First-principles data

With r2SCAN, we obtain for TiZnAl (#74) (remark: metallic, and in good metals electrons carry most of the heat) a ratio of bulk modulus to shear modulus of 1.32, a speed of sound (longitudinal) of 6.85 km/s, a transverse sound velocity of 4.21 km/s, a mean acoustic wave velocity of 4.64 km/s, a Debye characteristic temperature of 558 K and a minimum lattice contribution to the thermal conductivity of 1.4 W/(m K).
With r2SCAN, we obtain for LiThPt2Ga2 (#164) a shortest Pt–Ga bond length of 2.54 Å, a shortest Li–Ga bond length of 2.73 Å and a shortest Th–Pt bond length of 3.10 Å.
Calculations on Ba7Hf(BO3)6 (#148) with r2SCAN yield an incompressibility K of 58.0 GPa.
With r2SCAN, we obtain for ordered Rb0.5K0.5O3 (#12) an energy above the convex hull of 0.0 meV atom⁻¹, a cohesive energy of the solid of 3.06 eV per atom and a volumetric mass density of 2.56 g cm⁻³.